A Ga atom (bonded to 4 O; 3.26 Å from the defect) at an O vacancy holding two H (charge +2; as one H on metal and a hydroxyl; the missing O was bonded to 2 Ga and 1 Zn; nearest metals Ga at 1.8 Å, Ga at 1.9 Å, Zn at 3.2 Å, Ga at 3.4 Å and Ga at 3.5 Å) in amorphous Ga-Zn oxide (Ga:Zn = 2:1) was studied in LAK on r2SCAN geometries (remark: such values missed their lab check; a learned potential made the glass), where its quadrupole coupling C_Q of ⁷¹Ga equals -12.9 MHz. Within HSE06 on r2SCAN geometries, a Ga atom (bonded to 4 O; 3.46 Å from the defect) at an O vacancy holding two H (charge +2; as one H on metal and a hydroxyl; the missing O was bonded to 1 In and 2 Ga; nearest metals Ga at 1.8 Å, Ga at 1.9 Å, In at 2.5 Å, Ga at 3.2 Å and Ga at 3.6 Å) in amorphous In-Ga oxide (In:Ga = 1:5) (remark: such values missed their lab check; a learned potential made the glass) is found to have a quadrupole coupling C_Q of ⁷¹Ga of -14.8 MHz. A Ga atom (bonded to 4 O; 3.73 Å from the defect) at interstitial H (charge -1; as a hydroxyl; nearest metals Zn at 2.5 Å, Ga at 2.5 Å, Ga at 2.5 Å, Ga at 2.6 Å and Ga at 2.8 Å) in a-GaZnO (Ga:Zn = 5:1) was studied in r2SCAN (remark: such values missed their lab check; a learned potential made the glass; metals trap two of the electrons; includes a lasting rearrangement of the glass), where its quadrupole coupling C_Q of ⁷¹Ga equals -20.9 MHz and its field-gradient asymmetry η equals 0.84. A Ga atom (bonded to 4 O; 1.92 Å from the defect) at an O vacancy (charge +2; the missing O was bonded to 3 Ga; nearest metals Ga at 1.9 Å, Ga at 2.4 Å, Ga at 2.7 Å, Ga at 3.0 Å and Ga at 3.2 Å) in amorphous Ga2O3 was studied in HSE06 on r2SCAN geometries (remark: such values missed their lab check; a learned potential made the glass), where its quadrupole coupling C_Q of ⁷¹Ga equals -16.7 MHz.